Task: estimate the r²SCAN result for Ti on B's site at the perfect screw dislocation in BN [F-43m] (Burgers vector 1/2⟨110⟩, line along ⟨110⟩, lowest core structure found, one defect per 10.2 Å of line) (remark: this method missed its lab check in Si).
Answer: binding energy to the dislocation (positive if they attract, charge +1) 2.35 eV and binding energy to the dislocation (positive if they attract, charge 0) 2.70 eV